Formula & Space group & System & Theory & Remark & Result \\
\hline
orthorhombic Sr5CaAl2O8F2 & Fmm2 & Si replacing Al (Si_Al), at the allowed chemical potentials that minimize its formation energy & r²SCAN with HSE06 band edges & - & formation energy (charge +1, Fermi level at VBM) -3.37 eV; formation energy (charge -1, Fermi level at VBM) 7.63 eV; formation energy (charge -2, Fermi level at VBM) 13.80 eV; formation energy (charge -3, Fermi level at VBM) 19.93 eV \\
BeSe0.246Te0.754 & F-43m & chemically disordered alloy & HSE06 & - & theoretical E_g (with SOC) 2.48 eV; theoretical band gap bowing parameter 0.81 eV \\
MgPd2Sb & Fm-3m & dilute Ni solute & r2SCAN & it replaces Pd; with a chemical potential of -0.49 eV for the replaced atom & impurity solution energy relative to its pure element 0.41 eV \\
orthorhombic Ba4PdTaO8 & Cmmm & (010) surface, outermost layer 2 O, subsurface 2 Ba, from the bulk band edges & r2SCAN & - & VBM depth below vacuum 2.5 eV \\
trigonal Mg2ZnP2 & P3m1 & H interstitial defect (H_i), at the allowed chemical potentials that minimize its formation energy & r²SCAN with HSE06 band edges & - & formation energy (charge +1, Fermi level at VBM) 0.66 eV; formation energy (charge -1, Fermi level at VBM) 2.86 eV \\
AgMn(PO4)2 & C2/m & - & r2SCAN & - & ΔH_f -1.9 eV atom⁻¹ \\
hexagonal W2N (ditungsten nitride) & P63/mmc & neutral vacancy on the N sublattice (V_N), N-rich growth conditions & r2SCAN & - & ΔE_f without atomic relaxation 3.37 eV; variation of the total magnetic moment 0.0 Bohr magnetons \\
trigonal Li3SmSb2 & P-3m1 & H interstitial defect (H_i) & r²SCAN with HSE06 band edges & 4f levels left out & trap level E_t − E_v (-1/0) 0.00 eV; trap depth E_c − E_t (-1/0) 0.07 eV \\